Simulation summary

near-interface C_Si in SiO$_2$/4H-SiC (polar faces) (4H-SiC(000$\bar{1}$) C-face/SiO$_2$, interface no. 2, 6.4 Å on the semiconductor side) was studied in DFT (r2SCAN) (remark: one site in one model; shallow levels aren't counted), where its stable charge across the gap of 4H-SiC equals 0.00 e.